Calculated properties

CdHgSe2 in No. 8 (biaxially strained by -0.75% in the (001) plane) was studied in r²SCAN, where its lattice constant a equals 15.97 Å, its lattice constant b equals 4.328 Å, its lattice constant c equals 7.567 Å, its density equals 6.729 g/cm³, its mean distance to the nearest neighbour equals 2.656 Å and its shortest distance from Cd to its first shell of neighbours equals 2.650 Å.